Simulation summary

According to HSE06, PtPdF<sub>5</sub> in C2/c, monoclinic (remark: doubtful: a missing or small moment may come from starting with too little spin, or none) has a D(E) averaged from about 0.4 eV below to about 0.4 eV above E<sub>F</sub> of 0.357 states/eV per atom.
At the r²SCAN level, a (110)-oriented surface of CaNiIn<sub>4</sub> in Cmcm, orthorhombic (8.5 Å film) shows a calculated VBM–CBM gap of 0.0 eV.
According to HSE06, an atomically thin sheet of SnAt<sub>2</sub> in P6<sub>3</sub>mc, hexagonal (2 layers) has an average electron effective mass of 0.18 mₑ.
At the mBEEF level, Ag substituting for Si in Ba3SiO5 in I4/mcm (1 in 4) shows a net μ<sub>spin</sub> per cell of 1 μB and a maximum local spin moment of 0.211 μB.
At the rev-vdW-DF2 level, an atomically thin sheet of WSSe in Pnma, orthorhombic (3 layers) shows an ionization energy of 5.1 eV.
According to PBEsol, a substitutional tin impurity at the aluminum site (Sn<sub>Al</sub>) (next to 8 Al and 4 Rh) in Rh<sub>2</sub>Al<sub>5</sub> in P6<sub>3</sub>/mmc, hexagonal (1 in 20) has a D(E) averaged from about 0.4 eV below to about 0.4 eV above E<sub>F</sub> of 0.222 states/eV per atom.
According to HSE06, Hf<sub>2</sub>WTiO<sub>8</sub> in Cmm2, orthorhombic (remark: doubtful: it includes the strain energy of another functional's geometry) has an E<sub>f</sub> of -3.0 eV per atom.
According to PBEsol, a substitutional aluminum impurity at the silicon site (Al<sub>Si</sub>) (site 2 of 2) in CaZrIr<sub>4</sub>Si<sub>4</sub> in P4/mmm, tetragonal (1 in 16) has a D(E) averaged from about 0.4 eV below to about 0.4 eV above E<sub>F</sub> of 0.324 states/eV per atom.
At the r²SCAN level, a (0001)-oriented surface of YZr<sub>3</sub> in P6<sub>3</sub>/mmc, hexagonal (10.4 Å film) shows a D(E) averaged from about 0.2 eV below to about 0.2 eV above E<sub>F</sub> of 1.209 states/eV per atom.
At the rVV10 level, a neutral sulfur vacancy (V<sub>S</sub>) (site 1 of 3) in Ti<sub>2</sub>Pt<sub>2</sub>S<sub>3</sub>Se<sub>5</sub> in Pm, monoclinic (24-atom cell, from the pure elements) shows a defect formation enthalpy ΔH<sub>f</sub> of 3.0 eV.
According to HSE06, a slab model of the (010) surface of Ti<sub>2</sub>Nb<sub>2</sub>In (about 11 Å thick (on the ordered crystal's own axes), with Ga for the outermost In) has a calculated VBM–CBM gap of 0.0 eV.
At the rVV10 level, SnPb<sub>6</sub>GeSe<sub>8</sub> in Cm, monoclinic shows an atomic volume of 31 Å³ per atom.
According to vdW-DF2, Mg2In9Ga in P4/mmm has a D(E) averaged from about 0.4 eV below to about 0.4 eV above E<sub>F</sub> of 0.476 states/eV per atom.
At the MS-PBEl level, a neutral Ni vacancy in Mg2NiAg in Fm-3m (32-atom cell) shows a D(E) averaged from about 0.4 eV below to about 0.4 eV above E<sub>F</sub> of 0.422 states/eV per atom.
At the PBEsol+D3(BJ) level, an atomically thin sheet of At in Cmce, orthorhombic (4 layers) shows a calculated VBM–CBM gap of 0.6 eV.
At the r²SCAN level, a (100)-oriented surface of FeCo<sub>8</sub> in I4/mmm, tetragonal (3.7 Å film) shows a WF of 4.3 eV.